Simulation summary

| Crystal | Symmetry | Case | Functional | Remark | Result | expt. |
|---|---|---|---|---|---|---|
| MgZnO<sub>2</sub> | P-6m2 | ε<sub>biax</sub> = +1% in the (10-10) plane | r2SCAN meta-GGA | - | volume 11.2 Å³ per atom | - |
| HfTiMoCo | P4mm | - | r2SCAN meta-GGA | - | density 10.03 g/cm³; mean distance to the nearest neighbour 2.703 Å; lattice constant a 3.164 Å; lattice constant c 6.309 Å; mean distance from the Co site to its 14 nearest neighbours 2.904 Å | - |
| In<sub>2</sub>SbAs | P4/mmm | - | DFT (PBEsol) | - | density 7.044 g/cm³; mean distance to the nearest neighbour 2.928 Å; mean distance from As to its 6 nearest neighbours 2.929 Å; mean distance from Sb to its 6 nearest neighbours 2.929 Å | - |
| KRbTeSe | P3m1 | - | WC | - | volume 39.6 Å³ per atom | - |
| SiO2 | Cc | - | r²SCAN+D3(BJ) | - | theoretical band gap 6.35 eV | SiO2 (quartz, P3121): band gap 9.0 eV (approximate) |
| PbGe2 | P-3m1 | on the lattice of SnGe2 | r2SCAN meta-GGA | - | density of states within about 0.2 eV of the Fermi level 0.102 states/eV per atom | - |
| TiCrSi<sub>3</sub>C<sub>5</sub> | P3m1 | - | DFT (PBEsol) | - | elastic constant C44 48.22 GPa; largest spin moment on one atom 1.681 μB; Poisson's ratio (Hill average) 0.312; longitudinal speed of sound in a polycrystal 9.266 km/s; transverse speed of sound in a polycrystal 4.845 km/s; elastic Debye temperature 726.1 K | - |
| Ga<sub>4</sub>BSb<sub>5</sub> | Imm2 | fixed Al<sub>4</sub>BSb<sub>5</sub> cell | HISS+SOC | - | theoretical band gap 0.69 eV | - |
| HfTi<sub>3</sub>CN<sub>3</sub> | Pm-3m | - | PBEsol+DMFT | - | largest lasting moment of a d shell in the paramagnet 0.079 μB; largest instantaneous moment of a d shell 1.456 μB; mass enhancement of the quasiparticles 1.146 | - |
| Cu<sub>3</sub>In<sub>3</sub>SiSe<sub>8</sub> | P-4 | - | r²SCAN+SOC | - | formation energy -0.54 eV per atom | - |
| MnCu<sub>4</sub>In | F-43m | - | GAM | - | formation energy -0.08 eV per atom | - |
| VPdAl2 | P4/mmm | - | PET-MAD-S 1.6 (machine-learned potential) | - | volume 14.2 Å³ per atom | - |
| L10 InMg | - | - | HISS | - | theoretical band gap 0.00 eV | - |
| zincblende cadmium sulphide | F-43m | +2% [001] uniaxial strain | DFT-LDA | - | energy relative to the unstrained cell 0.917 meV/atom; uniaxial stress, positive in tension 0.620 GPa | - |
| K<sub>2</sub>LiAlH<sub>6</sub> | Fm-3m | +1.6% equibiaxial strain in (001), other strain components zero | DFT (PBEsol) | without LO-TO splitting | highest zone-center phonon 1451 cm⁻¹ | - |
| Ca<sub>4</sub>YScS<sub>6</sub> | C2/m | fixed Ca<sub>4</sub>YScSe<sub>6</sub> cell | DFT (PBEsol) | without LO-TO splitting | highest zone-center phonon 245 cm⁻¹ | - |
| BaRhSnGe<sub>2</sub> | I4mm | - | DFT-LDA | - | density of states within about 0.2 eV of the Fermi level 0.374 states/eV per atom | - |
| Ni5In | Cmmm | - | PBEsol+SOC | - | magnetic moment 0.21 μB per atom | - |
| SrCa2Mg6N6 | P-31m | - | HSE06 hybrid DFT | - | theoretical band gap 3.10 eV | - |
| Cs<sub>2</sub>SCl<sub>6</sub> | Fm-3m | - | vdW-DF-C09 | - | volume 26.5 Å³ per atom | - |
| ZrMnCoGe | F-43m | - | GAM | - | shear modulus (Hill average) 109.9 GPa; Young's modulus (Hill average) 273.9 GPa; elastic constant C11 316.6 GPa; elastic constant C12 112.0 GPa; elastic constant C44 115.2 GPa; Poisson's ratio (Hill average) 0.247 | - |
| BaCa<sub>2</sub>I<sub>2</sub>Br<sub>4</sub> | C2 | - | DFT (PBEsol) | - | bulk modulus 20 GPa | - |
| Cd2Zn2STe3 | Amm2 | - | DFT (PBEsol) | - | shear modulus (Hill average) 18.83 GPa; Young's modulus (Hill average) 50.10 GPa; Poisson's ratio (Hill average) 0.331; longitudinal speed of sound in a polycrystal 3.640 km/s; transverse speed of sound in a polycrystal 1.831 km/s; elastic Debye temperature 200.2 K | - |
| aluminum monoxycarbide (Al<sub>2</sub>CO) | P-4m2 | - | mBEEF | - | electron effective mass 0.29 electron masses | - |